Computed values

A C atom (bonded to 3 H and C; one of 2 alike) of intact adsorbed acetylacetone (enol) on clean (-111)-oriented monoclinic HfO2 surface (0.76 nm⁻² coverage) was studied in PBEsol ΔSCF on r2SCAN+rVV10 geometries (remark: not checked against measurements; at best metastable, as a reacted form is lower), where its C 1s binding energy shift referenced to gas-phase 2,4-pentanedione (C bonded to 3 H and C), mean over 2 such atoms equals -1.08 eV. A C atom (in C12H31MoN4; bonded to N and 3 C; one of 2 alike) of reacted Mo(NtBu)2(NMe2)2 (turned into C12H31MoN4 (with H from the slab, on O)) on amorphous Al2O3 surface with OH at an areal density of 7.2 nm⁻² (0.45 nm⁻² coverage) was studied in PBEsol ΔSCF on r2SCAN+rVV10 geometries (remark: not checked against measurements; one small patch, and a learned potential made the glass; the surface is metastable, as it has a lower form; other products may be lower), where its core-level C 1s binding-energy shift (relative to C bonded to N and 3 C in gaseous Mo(NtBu)2(NMe2)2) equals 0.44 eV. A C atom (in C8H12Pt; bonded to 3 C) of reacted Pt(MeCp)Me3 (split into C9H15Pt (on N and Si) and H (on N)) on clean β-Si3N4(0001) surface (0.67 nm⁻² coverage) was studied in r2SCAN ΔSCF on r2SCAN+rVV10 geometries (remark: not checked against measurements; the surface is metastable, as it has a lower form; other products may be lower; less sure, as electrons probably drifted into a level that the hole pulls down), where its core-level C 1s binding-energy shift (relative to C bonded to 3 C and Pt in gaseous Pt(MeCp)Me3) equals 0.06 eV and its final-state (screening) part of the C 1s shift (relative to C bonded to 3 C and Pt in gaseous Pt(MeCp)Me3) equals -1.21 eV. Within RPBE ΔSCF on r2SCAN+rVV10 geometries, a C atom (bonded to 3 H and N; one of 8 alike) of intact adsorbed Zr(NMe2)4 on Mo(110), with half a layer of O in threefold hollows (2×1) (coverage 0.89 per nm²) (remark: not checked against measurements; partly dissociated, with a bond stretched by over 18%) is found to have a core-level C 1s binding-energy shift (relative to C bonded to 3 H and N in gaseous Zr(NMe2)4, a mean over 8 such atoms, after adding the adsorbate-free surface's work function) of -0.65 eV. A C atom (in a molecule with no bond to the surface; bonded to H and 2 C; one of 4 alike) of intact adsorbed benzotriazole on amorphous SiO2 surface with OH at an areal density of 4.1 nm⁻² (0.69 nm⁻² coverage) was studied in HSE06 ΔSCF on r2SCAN+rVV10 geometries (remark: not checked against measurements; one small patch, and a learned potential made the glass; the surface is metastable, as it has a lower form), where its core-level C 1s binding-energy shift (relative to C bonded to H and 2 C in gaseous benzotriazole, a mean over 4 such atoms) equals -0.57 eV. Within PBEsol ΔSCF on r2SCAN+rVV10 geometries, a C atom (bonded to 3 H and C; one of 3 alike) of intact adsorbed dicobalt hexacarbonyl tert-butylacetylene on Ir(111) slab with a p(2×2) array of O adatoms in threefold fcc positions (¼ monolayer) (0.98 nm⁻² coverage) (remark: not checked against measurements; at best metastable, as a reacted form is lower) is found to have a core-level C 1s binding-energy shift (relative to C bonded to 3 H and C in gaseous CCTBA, after adding the adsorbate-free surface's work function) of -1.08 eV. Within r2SCAN ΔSCF on r2SCAN+rVV10 geometries, a C atom (in C2H6N; bonded to 3 H and N; one of 2 alike) of reacted Sn(NMe2)4 (split into C6H18N3Sn (on Ta) and C2H6N (on Ta)) on clean cubic TaN(100) in a distorted geometry (0.65 nm⁻² coverage) (remark: not checked against measurements; the thin slab distorts; the surface is metastable, as it has a lower form; the slab is probably too thin, so it may be 0.4 eV off; other products may be lower) is found to have a C 1s BE shift vs. C bonded to 3 H and N in Sn(NMe2)4(g) (WF of adsorbate-free surface added) of -1.69 eV, a C 1s core-level shift excluding final-state screening (vs. C coordinated to 3 H and one N in Sn(NMe2)4 gas, adsorbate-free substrate work function added) of 0.32 eV and a final-state (screening) part of the C 1s shift (relative to C bonded to 3 H and N in gaseous Sn(NMe2)4, after adding the adsorbate-free surface's work function) of -2.01 eV. Within PBEsol ΔSCF on r2SCAN+rVV10 geometries, a C atom (bonded to 2 H, N and C, and to Zr of the surface) of intact adsorbed Zr(NEtMe)4 on bare monoclinic ZrO2(-111) (coverage 0.75 per nm²) (remark: not checked against measurements) is found to have a ΔBE C 1s vs. C bonded to 2 H, N and C in Zr(NEtMe)4(g) of -0.11 eV.